At the HSE06 on r²SCAN geometries level, a Zn atom (bonded to 4 O; 2.36 Å from the defect) at an O vacancy holding one H (charge +1; as H on metal; the missing O was bonded to 2 Ga and 1 Zn; nearest metals Ga at 1.8 Å, Ga at 2.0 Å, Zn at 2.7 Å, Zn at 2.9 Å and Zn at 3.2 Å) in amorphous InGaZnO4 generated with a cooling rate of 3 K/ps (remark: such values missed their lab check; a learned potential made the glass) shows a quadrupole coupling C_Q of ⁶⁷Zn of 34.2 MHz.